DFT results

DFT-r2SCAN run on intermetallic LaSc2Ru [P4/mmm] finished: width of the hyperbolic region = 0.00 eV, ⟨ε2^inter⟩ (800–2500 nm) = 37